monoclinic ZrCl₄ [No. 13]; MACE-MPA-0 (machine-learned potential) (remark: doubtful: it includes the strain energy of another functional's geometry); heat of formation: -1.91 eV atom⁻¹; vs expt.: formation enthalpy -982 kJ/mol (298 K)
cubic ordered Ti₃Al₀.₇₅In₀.₂₅N [No. 229]; PBE; heat of formation: -0.93 eV atom⁻¹